DFT results

magnesium–zinc neutral-atom pair in isolation, lowest-energy state found, classical scattering from the repulsive branch, Mg incident on Zn at rest, as a function of laboratory energy | scalar-relativistic r²SCAN (remark: not checked against measurements) | nuclear stopping power per unit atomic number density at 137 eV 156 eV Å² | nuclear stopping power per unit atomic number density at 412 eV 278 eV Å² | nuclear stopping power per unit atomic number density at 1372 eV 445 eV Å² | nuclear stopping power per unit atomic number density at 4115 eV 612 eV Å²
niobium–palladium neutral-atom pair in isolation, lowest-energy state found, classical scattering from the repulsive branch, Pd incident on Nb at rest, as a function of laboratory energy | scalar-relativistic r²SCAN (remark: not checked against measurements) | nuclear stopping power per unit atomic number density at 215 eV 488 eV Å² | nuclear stopping power per unit atomic number density at 644 eV 972 eV Å² | nuclear stopping power per unit atomic number density at 2145 eV 1900 eV Å² | nuclear stopping power per unit atomic number density at 6436 eV 3060 eV Å²
an isolated pair of neutral Li and Cu atoms, lowest electronic state found, classical scattering by the repulsive part of the potential, Li striking Cu at rest, by laboratory energy | scalar-relativistic r²SCAN (remark: not checked against measurements) | nuclear stopping power per unit atomic number density at 111 eV 29.2 eV Å² | nuclear stopping power per unit atomic number density at 333 eV 44.6 eV Å² | nuclear stopping power per unit atomic number density at 1109 eV 60.4 eV Å² | nuclear stopping power per unit atomic number density at 3328 eV 70.3 eV Å²
hydrogen–rhenium neutral-atom pair in isolation, lowest-energy state found, classical scattering from the repulsive branch, Re incident on H at rest, as a function of laboratory energy | scalar-relativistic r²SCAN (remark: not checked against measurements) | nuclear stopping power per unit atomic number density at 18573 eV 236 eV Å² | nuclear stopping power per unit atomic number density at 55719 eV 350 eV Å² | nuclear stopping power per unit atomic number density at 185729 eV 452 eV Å² | nuclear stopping power per unit atomic number density at 557188 eV 502 eV Å²
selenium–hafnium neutral-atom pair in isolation, lowest-energy state found, classical scattering from the repulsive branch, Hf incident on Se at rest, as a function of laboratory energy | scalar-relativistic r²SCAN (remark: not checked against measurements) | nuclear stopping power per unit atomic number density at 326 eV 661 eV Å² | nuclear stopping power per unit atomic number density at 978 eV 1260 eV Å² | nuclear stopping power per unit atomic number density at 3260 eV 2360 eV Å² | nuclear stopping power per unit atomic number density at 9781 eV 3970 eV Å²
vanadium–germanium neutral-atom pair in isolation, lowest-energy state found, classical scattering from the repulsive branch, V incident on Ge at rest, as a function of laboratory energy | scalar-relativistic r²SCAN (remark: not checked against measurements) | nuclear stopping power per unit atomic number density at 170 eV 302 eV Å² | nuclear stopping power per unit atomic number density at 510 eV 551 eV Å² | nuclear stopping power per unit atomic number density at 1701 eV 927 eV Å² | nuclear stopping power per unit atomic number density at 5104 eV 1420 eV Å²
hydrogen–indium neutral-atom pair in isolation, lowest-energy state found, classical scattering from the repulsive branch, H incident on In at rest, as a function of laboratory energy | scalar-relativistic r²SCAN (remark: not checked against measurements) | nuclear stopping power per unit atomic number density at 101 eV 1.93 eV Å² | nuclear stopping power per unit atomic number density at 303 eV 2.77 eV Å² | nuclear stopping power per unit atomic number density at 1009 eV 3.41 eV Å² | nuclear stopping power per unit atomic number density at 3026 eV 3.27 eV Å²
scandium–iodine neutral-atom pair in isolation, lowest-energy state found, classical scattering from the repulsive branch, I incident on Sc at rest, as a function of laboratory energy | scalar-relativistic r²SCAN (remark: not checked against measurements) | nuclear stopping power per unit atomic number density at 382 eV 734 eV Å² | nuclear stopping power per unit atomic number density at 1147 eV 1310 eV Å² | nuclear stopping power per unit atomic number density at 3823 eV 2180 eV Å² | nuclear stopping power per unit atomic number density at 11469 eV 3290 eV Å²
an isolated pair of neutral Cl and Rb atoms, lowest electronic state found, classical scattering by the repulsive part of the potential, Rb striking Cl at rest, by laboratory energy | scalar-relativistic r²SCAN (remark: not checked against measurements) | nuclear stopping power per unit atomic number density at 341 eV 598 eV Å² | nuclear stopping power per unit atomic number density at 1023 eV 1040 eV Å² | nuclear stopping power per unit atomic number density at 3411 eV 1640 eV Å² | nuclear stopping power per unit atomic number density at 10233 eV 2340 eV Å²
chlorine–strontium neutral-atom pair in isolation, lowest-energy state found, classical scattering from the repulsive branch, Cl incident on Sr at rest, as a function of laboratory energy | scalar-relativistic r²SCAN (remark: not checked against measurements) | nuclear stopping power per unit atomic number density at 140 eV 245 eV Å² | nuclear stopping power per unit atomic number density at 421 eV 427 eV Å² | nuclear stopping power per unit atomic number density at 1405 eV 677 eV Å² | nuclear stopping power per unit atomic number density at 4214 eV 969 eV Å²
arsenic–iodine neutral-atom pair in isolation, lowest-energy state found, classical scattering from the repulsive branch, As incident on I at rest, as a function of laboratory energy | scalar-relativistic r²SCAN (remark: not checked against measurements) | nuclear stopping power per unit atomic number density at 159 eV 374 eV Å² | nuclear stopping power per unit atomic number density at 477 eV 696 eV Å² | nuclear stopping power per unit atomic number density at 1590 eV 1290 eV Å² | nuclear stopping power per unit atomic number density at 4771 eV 2010 eV Å²
carbon–neon neutral-atom pair in isolation, lowest-energy state found, classical scattering from the repulsive branch, Ne incident on C at rest, as a function of laboratory energy | scalar-relativistic r²SCAN (remark: not checked against measurements) | nuclear stopping power per unit atomic number density at 268 eV 169 eV Å² | nuclear stopping power per unit atomic number density at 804 eV 270 eV Å² | nuclear stopping power per unit atomic number density at 2680 eV 361 eV Å² | nuclear stopping power per unit atomic number density at 8040 eV 359 eV Å²
potassium–indium neutral-atom pair in isolation, lowest-energy state found, classical scattering from the repulsive branch, In incident on K at rest, as a function of laboratory energy | scalar-relativistic r²SCAN (remark: not checked against measurements) | nuclear stopping power per unit atomic number density at 394 eV 672 eV Å² | nuclear stopping power per unit atomic number density at 1181 eV 1180 eV Å² | nuclear stopping power per unit atomic number density at 3937 eV 2070 eV Å² | nuclear stopping power per unit atomic number density at 11810 eV 3060 eV Å²
hafnium–iridium neutral-atom pair in isolation, lowest-energy state found, classical scattering from the repulsive branch, Hf incident on Ir at rest, as a function of laboratory energy | scalar-relativistic r²SCAN (remark: not checked against measurements) | nuclear stopping power per unit atomic number density at 193 eV 482 eV Å² | nuclear stopping power per unit atomic number density at 579 eV 1000 eV Å² | nuclear stopping power per unit atomic number density at 1929 eV 2050 eV Å² | nuclear stopping power per unit atomic number density at 5786 eV 3670 eV Å²
vanadium–iron neutral-atom pair in isolation, lowest-energy state found, classical scattering from the repulsive branch, V incident on Fe at rest, as a function of laboratory energy | scalar-relativistic r²SCAN (remark: not checked against measurements) | nuclear stopping power per unit atomic number density at 191 eV 265 eV Å² | nuclear stopping power per unit atomic number density at 574 eV 505 eV Å² | nuclear stopping power per unit atomic number density at 1912 eV 945 eV Å² | nuclear stopping power per unit atomic number density at 5737 eV 1460 eV Å²
an isolated pair of neutral Fe and As atoms, lowest electronic state found, classical scattering by the repulsive part of the potential, Fe striking As at rest, by laboratory energy | scalar-relativistic r²SCAN (remark: not checked against measurements) | nuclear stopping power per unit atomic number density at 175 eV 311 eV Å² | nuclear stopping power per unit atomic number density at 524 eV 586 eV Å² | nuclear stopping power per unit atomic number density at 1745 eV 1030 eV Å² | nuclear stopping power per unit atomic number density at 5236 eV 1550 eV Å²
copper–niobium neutral-atom pair in isolation, lowest-energy state found, classical scattering from the repulsive branch, Nb incident on Cu at rest, as a function of laboratory energy | scalar-relativistic r²SCAN (remark: not checked against measurements) | nuclear stopping power per unit atomic number density at 246 eV 456 eV Å² | nuclear stopping power per unit atomic number density at 739 eV 866 eV Å² | nuclear stopping power per unit atomic number density at 2462 eV 1640 eV Å² | nuclear stopping power per unit atomic number density at 7386 eV 2640 eV Å²
an isolated pair of neutral Na and Lu atoms, lowest electronic state found, classical scattering by the repulsive part of the potential, Lu striking Na at rest, by laboratory energy | scalar-relativistic r²SCAN (remark: not checked against measurements) | nuclear stopping power per unit atomic number density at 861 eV 629 eV Å² | nuclear stopping power per unit atomic number density at 2583 eV 1080 eV Å² | nuclear stopping power per unit atomic number density at 8611 eV 1870 eV Å² | nuclear stopping power per unit atomic number density at 25832 eV 2810 eV Å²
free pair of neutral osmium atoms, lowest electronic state found, classical scattering by the repulsive part of the potential, Os striking Os at rest, by laboratory energy | scalar-relativistic r²SCAN (remark: not checked against measurements) | nuclear stopping power per unit atomic number density at 200 eV 512 eV Å² | nuclear stopping power per unit atomic number density at 600 eV 1070 eV Å² | nuclear stopping power per unit atomic number density at 2000 eV 2190 eV Å² | nuclear stopping power per unit atomic number density at 6000 eV 3890 eV Å²
niobium–antimony neutral-atom pair in isolation, lowest-energy state found, classical scattering from the repulsive branch, Sb incident on Nb at rest, as a function of laboratory energy | scalar-relativistic r²SCAN (remark: not checked against measurements) | nuclear stopping power per unit atomic number density at 231 eV 621 eV Å² | nuclear stopping power per unit atomic number density at 693 eV 1160 eV Å² | nuclear stopping power per unit atomic number density at 2311 eV 2130 eV Å² | nuclear stopping power per unit atomic number density at 6932 eV 3460 eV Å²
an isolated pair of neutral Co and Cu atoms, lowest electronic state found, classical scattering by the repulsive part of the potential, Cu striking Co at rest, by laboratory energy | scalar-relativistic r²SCAN (remark: not checked against measurements) | nuclear stopping power per unit atomic number density at 208 eV 342 eV Å² | nuclear stopping power per unit atomic number density at 623 eV 639 eV Å² | nuclear stopping power per unit atomic number density at 2078 eV 1120 eV Å² | nuclear stopping power per unit atomic number density at 6235 eV 1780 eV Å²
an isolated pair of neutral Au and Bi atoms, lowest electronic state found, classical scattering by the repulsive part of the potential, Au striking Bi at rest, by laboratory energy | scalar-relativistic r²SCAN (remark: not checked against measurements) | nuclear stopping power per unit atomic number density at 194 eV 605 eV Å² | nuclear stopping power per unit atomic number density at 583 eV 1220 eV Å² | nuclear stopping power per unit atomic number density at 1943 eV 2400 eV Å² | nuclear stopping power per unit atomic number density at 5828 eV 4150 eV Å²
titanium–gallium neutral-atom pair in isolation, lowest-energy state found, classical scattering from the repulsive branch, Ti incident on Ga at rest, as a function of laboratory energy | scalar-relativistic r²SCAN (remark: not checked against measurements) | nuclear stopping power per unit atomic number density at 169 eV 293 eV Å² | nuclear stopping power per unit atomic number density at 506 eV 521 eV Å² | nuclear stopping power per unit atomic number density at 1687 eV 882 eV Å² | nuclear stopping power per unit atomic number density at 5060 eV 1360 eV Å²
an isolated pair of neutral Si and Ag atoms, lowest electronic state found, classical scattering by the repulsive part of the potential, Ag striking Si at rest, by laboratory energy | scalar-relativistic r²SCAN (remark: not checked against measurements) | nuclear stopping power per unit atomic number density at 484 eV 579 eV Å² | nuclear stopping power per unit atomic number density at 1452 eV 1090 eV Å² | nuclear stopping power per unit atomic number density at 4841 eV 1850 eV Å² | nuclear stopping power per unit atomic number density at 14522 eV 2670 eV Å²
manganese–bismuth neutral-atom pair in isolation, lowest-energy state found, classical scattering from the repulsive branch, Bi incident on Mn at rest, as a function of laboratory energy | scalar-relativistic r²SCAN (remark: not checked against measurements) | nuclear stopping power per unit atomic number density at 480 eV 784 eV Å² | nuclear stopping power per unit atomic number density at 1441 eV 1460 eV Å² | nuclear stopping power per unit atomic number density at 4804 eV 2660 eV Å² | nuclear stopping power per unit atomic number density at 14412 eV 4350 eV Å²
lithium–tungsten neutral-atom pair in isolation, lowest-energy state found, classical scattering from the repulsive branch, Li incident on W at rest, as a function of laboratory energy | scalar-relativistic r²SCAN (remark: not checked against measurements) | nuclear stopping power per unit atomic number density at 104 eV 15.3 eV Å² | nuclear stopping power per unit atomic number density at 311 eV 24.8 eV Å² | nuclear stopping power per unit atomic number density at 1038 eV 37.5 eV Å² | nuclear stopping power per unit atomic number density at 3113 eV 47.7 eV Å²
oxygen–lead neutral-atom pair in isolation, lowest-energy state found, classical scattering from the repulsive branch, Pb incident on O at rest, as a function of laboratory energy | scalar-relativistic r²SCAN (remark: not checked against measurements) | nuclear stopping power per unit atomic number density at 1395 eV 621 eV Å² | nuclear stopping power per unit atomic number density at 4185 eV 1120 eV Å² | nuclear stopping power per unit atomic number density at 13951 eV 1920 eV Å² | nuclear stopping power per unit atomic number density at 41852 eV 2760 eV Å²
an isolated pair of neutral K and Kr atoms, lowest electronic state found, classical scattering by the repulsive part of the potential, K striking Kr at rest, by laboratory energy | scalar-relativistic r²SCAN (remark: not checked against measurements) | nuclear stopping power per unit atomic number density at 147 eV 288 eV Å² | nuclear stopping power per unit atomic number density at 440 eV 484 eV Å² | nuclear stopping power per unit atomic number density at 1467 eV 762 eV Å² | nuclear stopping power per unit atomic number density at 4400 eV 1100 eV Å²
an isolated pair of neutral Xe and Ba atoms, lowest electronic state found, classical scattering by the repulsive part of the potential, Ba striking Xe at rest, by laboratory energy | scalar-relativistic r²SCAN (remark: not checked against measurements) | nuclear stopping power per unit atomic number density at 205 eV 723 eV Å² | nuclear stopping power per unit atomic number density at 614 eV 1280 eV Å² | nuclear stopping power per unit atomic number density at 2046 eV 2260 eV Å² | nuclear stopping power per unit atomic number density at 6138 eV 3550 eV Å²
scandium–bismuth neutral-atom pair in isolation, lowest-energy state found, classical scattering from the repulsive branch, Bi incident on Sc at rest, as a function of laboratory energy | scalar-relativistic r²SCAN (remark: not checked against measurements) | nuclear stopping power per unit atomic number density at 565 eV 845 eV Å² | nuclear stopping power per unit atomic number density at 1695 eV 1530 eV Å² | nuclear stopping power per unit atomic number density at 5649 eV 2710 eV Å² | nuclear stopping power per unit atomic number density at 16946 eV 4260 eV Å²
germanium–mercury neutral-atom pair in isolation, lowest-energy state found, classical scattering from the repulsive branch, Ge incident on Hg at rest, as a function of laboratory energy | scalar-relativistic r²SCAN (remark: not checked against measurements) | nuclear stopping power per unit atomic number density at 136 eV 257 eV Å² | nuclear stopping power per unit atomic number density at 409 eV 505 eV Å² | nuclear stopping power per unit atomic number density at 1362 eV 950 eV Å² | nuclear stopping power per unit atomic number density at 4086 eV 1580 eV Å²
copper–yttrium neutral-atom pair in isolation, lowest-energy state found, classical scattering from the repulsive branch, Cu incident on Y at rest, as a function of laboratory energy | scalar-relativistic r²SCAN (remark: not checked against measurements) | nuclear stopping power per unit atomic number density at 171 eV 319 eV Å² | nuclear stopping power per unit atomic number density at 514 eV 603 eV Å² | nuclear stopping power per unit atomic number density at 1715 eV 1140 eV Å² | nuclear stopping power per unit atomic number density at 5144 eV 1820 eV Å²